DFT results

Ga4Te2SeS, neutral Ga vacancy (site 7 of 8) in a sheet, 32-atom cell; PBEsol+D3 (remark: doubtful); calculated widest gap in the density of states around EF: 0.285 eV